Computed values

crystal & symmetry & system & functional & computed widest gap near the Fermi level [eV] & computed gap between filled and empty levels [eV] \\
\hline
trigonal Cd$_{3}$SeTe$_{2}$ & P3m1 & neutral tellurium vacancy ($\mathrm{V_{Te}}$) (site 4 of 4), 36-atom cell & HSE06@PBE & 1.170 & 1.170 \\
Al4As3Sb & Pmm2 & - & PBE0@PBE & 2.163 & 2.163 \\